DFT results

When SrSc2TiO6 in R32, No. 155 is calculated with GGA-PBEsol, the average electron effective mass is 1.06 mₑ. We ran GGA-PBEsol on Ge2HfZrO6 in I4mm (at 6 GPa) and found that its average electron effective mass is 0.49 mₑ. When cubic perovskite CaHfO3 in Pm-3m, No. 221 (at 8 GPa) is calculated with rVV10, the average electron effective mass is 0.51 mₑ. When Hf2IrAgSn2 in R3m is calculated with SCAN, the average electron effective mass is 0.45 mₑ. When InCu7O4 in C2/m is calculated with mBJ (remark: doubtful), the average electron effective mass is 0.32 mₑ. When Pb2ZrTiO6 in Pmm2, No. 25 (+2% uniaxial strain along [001]) is calculated with GGA-PBE (remark: doubtful), the average electron effective mass is 1.19 mₑ. When Hg3Bi2S2Cl8 in C2/m, No. 12 is calculated with r²SCAN+rVV10, the average electron effective mass is 1.45 mₑ. We ran mBJ on PbPS3 in P21/c and found that its average electron effective mass is 0.67 mₑ.